[r2SCAN meta-GGA] ScMg2CSb in P4/mmm, no. 123: interband imaginary permittivity ε″ at 3 eV = 14, interband imaginary permittivity ε″ at 5 eV = 9.0
[r2SCAN meta-GGA] BaMgGa2Si in Imm2, no. 44: interband imaginary permittivity ε″ at 0.5 eV = 48, interband imaginary permittivity ε″ at 0.75 eV = 26, interband imaginary permittivity ε″ at 1 eV = 25, interband imaginary permittivity ε″ at 1.25 eV = 21, interband imaginary permittivity ε″ at 1.5 eV = 22, interband imaginary permittivity ε″ at 2 eV = 22
[r2SCAN meta-GGA] LuAgPb in P-62m, no. 189: interband imaginary permittivity ε″ at 0.5 eV = 23, interband imaginary permittivity ε″ at 0.75 eV = 19, interband imaginary permittivity ε″ at 1 eV = 21, interband imaginary permittivity ε″ at 1.25 eV = 27, interband imaginary permittivity ε″ at 1.5 eV = 28, interband imaginary permittivity ε″ at 2 eV = 22
[r2SCAN meta-GGA] BaMg4Pd2 in P4_2/mnm, no. 136: interband imaginary permittivity ε″ at 3 eV = 7.4, interband imaginary permittivity ε″ at 5 eV = 2.6
[r2SCAN meta-GGA] NbWPd in P4/nmm, no. 129: interband imaginary permittivity ε″ at 0.5 eV = 50, interband imaginary permittivity ε″ at 0.75 eV = 35, interband imaginary permittivity ε″ at 1 eV = 28, interband imaginary permittivity ε″ at 1.25 eV = 33, interband imaginary permittivity ε″ at 1.5 eV = 30, interband imaginary permittivity ε″ at 2 eV = 34
[r2SCAN meta-GGA] NbNi4Zn3 in R-3m, no. 166: interband imaginary permittivity ε″ at 3 eV = 16, interband imaginary permittivity ε″ at 5 eV = 7.8
[r2SCAN meta-GGA] Sr2Rh5Si4 in Fmmm: interband imaginary permittivity ε″ at 3 eV = 7.5, interband imaginary permittivity ε″ at 5 eV = 5.8
[r2SCAN meta-GGA] ordered ScMg0.5Zn2.5 in Amm2, no. 38: interband imaginary permittivity ε″ at 3 eV = 12, interband imaginary permittivity ε″ at 5 eV = 9.7
[r2SCAN meta-GGA] Ca2Mg3Ni2 in C2/m, no. 12: interband imaginary permittivity ε″ at 3 eV = 6.9, interband imaginary permittivity ε″ at 5 eV = 2.5
[r2SCAN meta-GGA] BaAu3GaAl in Cmcm, no. 63: interband imaginary permittivity ε″ at 3 eV = 7.5, interband imaginary permittivity ε″ at 5 eV = 4.6
[r2SCAN meta-GGA] Zr2MnPt in P4/mmm, no. 123: interband imaginary permittivity ε″ at 0.5 eV = 73, interband imaginary permittivity ε″ at 0.75 eV = 64, interband imaginary permittivity ε″ at 1 eV = 46, interband imaginary permittivity ε″ at 1.25 eV = 32, interband imaginary permittivity ε″ at 1.5 eV = 31, interband imaginary permittivity ε″ at 2 eV = 16
[r2SCAN meta-GGA] La3Zn4Si4 in Immm, no. 71: interband imaginary permittivity ε″ at 3 eV = 17, interband imaginary permittivity ε″ at 5 eV = 8.0
[r2SCAN meta-GGA] Sn2AsS in R-3m, no. 166: interband imaginary permittivity ε″ at 3 eV = 20, interband imaginary permittivity ε″ at 5 eV = 4.3
[r2SCAN meta-GGA] NiZnAl4 in I4_1/amd, no. 141: interband imaginary permittivity ε″ at 3 eV = 29, interband imaginary permittivity ε″ at 5 eV = 6.6
[r2SCAN meta-GGA] Ca5Cu2Ag in I4/mcm, no. 140: interband imaginary permittivity ε″ at 3 eV = 3.2, interband imaginary permittivity ε″ at 5 eV = 3.0
[r²SCAN+rVV10] PtTeS in C2/m, no. 12: interband imaginary permittivity ε″ at 3 eV = 16, interband imaginary permittivity ε″ at 5 eV = 7.2
[r²SCAN+rVV10] BiP in C2/m, no. 12: interband imaginary permittivity ε″ at 0.5 eV = 22, interband imaginary permittivity ε″ at 0.75 eV = 15, interband imaginary permittivity ε″ at 1 eV = 20, interband imaginary permittivity ε″ at 1.25 eV = 14, interband imaginary permittivity ε″ at 1.5 eV = 14, interband imaginary permittivity ε″ at 2 eV = 9.8
[r2SCAN meta-GGA] Ca3Au4Zn7 in C2/m, no. 12: interband imaginary permittivity ε″ at 3 eV = 7.2, interband imaginary permittivity ε″ at 5 eV = 5.1
[r2SCAN meta-GGA] Ba2MgPt4Zn3 in P-4m2, no. 115: interband imaginary permittivity ε″ at 0.5 eV = 49, interband imaginary permittivity ε″ at 0.75 eV = 44, interband imaginary permittivity ε″ at 1 eV = 37, interband imaginary permittivity ε″ at 1.25 eV = 29, interband imaginary permittivity ε″ at 1.5 eV = 22, interband imaginary permittivity ε″ at 2 eV = 15
[r2SCAN meta-GGA] Y2Cu4GeSi3 in P-4m2, no. 115: interband imaginary permittivity ε″ at 0.5 eV = 53, interband imaginary permittivity ε″ at 0.75 eV = 26, interband imaginary permittivity ε″ at 1 eV = 18, interband imaginary permittivity ε″ at 1.25 eV = 17, interband imaginary permittivity ε″ at 1.5 eV = 18, interband imaginary permittivity ε″ at 2 eV = 18
[r²SCAN+rVV10] WO2I2 in P4/mmm, no. 123: interband imaginary permittivity ε″ at 0.5 eV = 0.26, interband imaginary permittivity ε″ at 0.75 eV = 0.25, interband imaginary permittivity ε″ at 1 eV = 10, interband imaginary permittivity ε″ at 1.25 eV = 10, interband imaginary permittivity ε″ at 1.5 eV = 4.9, interband imaginary permittivity ε″ at 2 eV = 20
[r2SCAN meta-GGA] Sr2AgIn3Ga4 in P-4m2: interband imaginary permittivity ε″ at 3 eV = 19, interband imaginary permittivity ε″ at 5 eV = 4.9
[r2SCAN meta-GGA] BaCuAlGe2 in I-4m2: interband imaginary permittivity ε″ at 3 eV = 16, interband imaginary permittivity ε″ at 5 eV = 8.0
[r2SCAN meta-GGA] Rh6ZnP4 in P-6m2, no. 187: interband imaginary permittivity ε″ at 3 eV = 17, interband imaginary permittivity ε″ at 5 eV = 11
[r2SCAN meta-GGA] PrAlGe in I4_1md, no. 109: interband imaginary permittivity ε″ at 0.5 eV = 73, interband imaginary permittivity ε″ at 0.75 eV = 58, interband imaginary permittivity ε″ at 1 eV = 37, interband imaginary permittivity ε″ at 1.25 eV = 26, interband imaginary permittivity ε″ at 1.5 eV = 26, interband imaginary permittivity ε″ at 2 eV = 20
[r2SCAN meta-GGA] BaPdSi2 in Cmcm, no. 63: interband imaginary permittivity ε″ at 3 eV = 9.4, interband imaginary permittivity ε″ at 5 eV = 7.0
[r2SCAN meta-GGA] La3Y2Ir2 in C2/m: interband imaginary permittivity ε″ at 3 eV = 13, interband imaginary permittivity ε″ at 5 eV = 7.2
[r2SCAN meta-GGA] WFeNiIr in I-4m2, no. 119: interband imaginary permittivity ε″ at 3 eV = 28, interband imaginary permittivity ε″ at 5 eV = 11
[r2SCAN meta-GGA] Ba2MgAg4Ge3 in P-4m2, no. 115: interband imaginary permittivity ε″ at 3 eV = 9.2, interband imaginary permittivity ε″ at 5 eV = 5.7
[r2SCAN meta-GGA] Mg3Ag3Sn in P6_3/m, no. 176: interband imaginary permittivity ε″ at 0.5 eV = 110, interband imaginary permittivity ε″ at 0.75 eV = 70, interband imaginary permittivity ε″ at 1 eV = 52, interband imaginary permittivity ε″ at 1.25 eV = 43, interband imaginary permittivity ε″ at 1.5 eV = 41, interband imaginary permittivity ε″ at 2 eV = 25
[r2SCAN meta-GGA] Pt3Ga2Ge in P2_1/m, no. 11: interband imaginary permittivity ε″ at 0.5 eV = 52, interband imaginary permittivity ε″ at 0.75 eV = 31, interband imaginary permittivity ε″ at 1 eV = 28, interband imaginary permittivity ε″ at 1.25 eV = 29, interband imaginary permittivity ε″ at 1.5 eV = 26, interband imaginary permittivity ε″ at 2 eV = 21
[r2SCAN meta-GGA] Mo2RhIr5 in Amm2, no. 38: interband imaginary permittivity ε″ at 3 eV = 40, interband imaginary permittivity ε″ at 5 eV = 11